When Ca2TiSnO6 (Pmm2) is calculated with GGA-PBEsol, the E_form is -2.7 eV/atom.
We ran GGA-PBEsol on ordered Sn0.25Ge0.375Si0.375 (P3m1) and found that its cell volume per atom is 24 Å3/atom.
When a sheet of GeSb2Te4 is calculated with GGA-PBE, the frequency of the lowest Γ-point optical mode (negative values denote imaginary frequencies) is 26.09 cm-1.
When TaNbN2 (P4/mmm) is calculated with SevenNet-l3i5 (machine-learned potential), the shear modulus (VRH average) is 31.42 GPa, the Hill Young's modulus E_H is 91.27 GPa, the elastic stiffness coefficient c11 is 368.5 GPa, the elastic stiffness coefficient c12 is 366.8 GPa, the elastic stiffness coefficient c13 is 219.6 GPa and the elastic stiffness coefficient c33 is 541.3 GPa.
When Pb4SnSe5 (I4/mmm) is calculated with HSE (remark: doubtful: the k-points may have missed a band edge, or a crossing of bands), the calculated direct band gap is 0.366 eV.
When CoPd2NiGe4 (Pm) ((001) plane strained biaxially by -1%) is calculated with GGA-PBE, the distance from palladium to the furthest atom in its first coordination sphere is 2.944 Å and the strain perpendicular to the (001) plane is 1.068 %.
We ran MACE-MPA-0 (machine-learned potential) on Fe3CoB4 (Imm2) and found that its B_0 is 253 GPa.
We ran LDA on a sheet of SnGeSSe (+4% biaxial strain in its plane) and found that its E(ε) − E(0) is 23.10 meV per atom and its average in-plane stress (tensile positive) is 2.025 N/m.